{"formula": "O (CN = 3) with Sn and La neighbors in a polar HfO2 host for Δμ(O) = −2 eV", "xc": "VASP (HSE06 single points, Freysoldt)", "depth of the first electron [eV]": 0.842, "optical depth of the first electron [eV]": 2.11, "correlation energy U [eV]": -0.446, "binding energy [eV]": -0.00182}
{"formula": "Ca2ZrS4", "sg": "#65", "xc": "r2SCAN", "volume [Å³ per atom]": 25.0}